| Formula | Symmetry | Case | Method | Remark | Result |
|---|---|---|---|---|---|
| ZrTi3Si4 | Cmc21 | - | DFT-PBE | - | density of states within about 0.4 eV of the Fermi level 0.402 states/eV per atom |
| TiTa2Hf2Se10 | P3m1 | under biaxial strain of +1.5% in the (0001) plane, other dimensions fixed | PBE+D3(BJ) | - | density of states within about 0.4 eV of the Fermi level 0.360 states/eV per atom; energy relative to the unstrained cell 4.217 meV/atom; mean in-plane stress, positive in tension 2.062 GPa |
| TaW2Mo3N6 | P3m1 | - | DFT-PBEsol | - | density of states within about 0.4 eV of the Fermi level 0.686 states/eV per atom |
| Mo3TiSe4Te4 | P3m1 | (0001) in-plane biaxial strain of +2% | vdW-DF2 | - | density of states within about 0.4 eV of the Fermi level 0.284 states/eV per atom |
| Ti2MoC2Si | P-6m2 | - | DFT (LDA) | doubtful: the average over energy may be far from the value at the Fermi level itself, and can even change the other way | density of states within about 0.4 eV of the Fermi level 0.421 states/eV per atom |
| Ga5In5NiLa2 | I-4m2 | (001) in-plane biaxial strain of -0.8% | DFT (r2SCAN) | - | density of states within about 0.4 eV of the Fermi level 0.334 states/eV per atom |
| W3Hf3C5 | Cm | - | DFT-PBEsol | - | density of states within about 0.4 eV of the Fermi level 0.353 states/eV per atom |
| CuPt2Fe | Pmmm | uniaxial strain ∥ [010]: +2%, transverse dimensions constant | DFT-PBE | - | density of states within about 0.4 eV of the Fermi level 0.683 states/eV per atom; largest spin moment on one atom 3.201 μB |
| PbLa4Sb2 | I-42d | (001) in-plane biaxial strain of +0.8% | DFT-PBE | doubtful: the average over energy may be far from the value at the Fermi level itself, and can even change the other way | density of states within about 0.4 eV of the Fermi level 0.885 states/eV per atom |
| Al8Cu2PtIr | C222 | - | DFT-PBEsol | - | density of states within about 0.4 eV of the Fermi level 0.395 states/eV per atom |
| AlTa4C3 MAX phase | - | under biaxial strain of +2.4% in the (0001) plane, other dimensions fixed | DFT-PBEsol | - | density of states within about 0.4 eV of the Fermi level 0.302 states/eV per atom; energy relative to the unstrained cell 26.73 meV/atom; mean in-plane stress, positive in tension 13.52 GPa |
| Al2B4N5P | Cm | - | rev-vdW-DF2 | - | density of states within about 0.4 eV of the Fermi level 0.086 states/eV per atom |
| TaW3Se5Te3 | Pm | +1.5% uniaxial strain along [100] | PBE+D3(BJ) | doubtful: the cell may not be fully relaxed | density of states within about 0.4 eV of the Fermi level 0.300 states/eV per atom; energy relative to the unstrained cell 2.544 meV/atom; uniaxial stress, positive in tension 2.131 GPa |
| GeSi9C2 | P3m1 | (0001) in-plane biaxial strain of +2.25% | DFT-PBE | - | density of states within about 0.4 eV of the Fermi level 0.079 states/eV per atom; energy relative to the unstrained cell 9.754 meV/atom; mean in-plane stress, positive in tension 3.958 GPa |
| Au2PdIn3Sn6 | Cm | - | DFT-PBE | - | density of states within about 0.4 eV of the Fermi level 0.453 states/eV per atom |
| ReW3S8 | Pmm2 | +1.2% [001] uniaxial strain | r²SCAN+D3(BJ)-ATM | - | density of states within about 0.4 eV of the Fermi level 0.207 states/eV per atom; energy relative to the unstrained cell 1.543 meV/atom; uniaxial stress, positive in tension 2.271 GPa |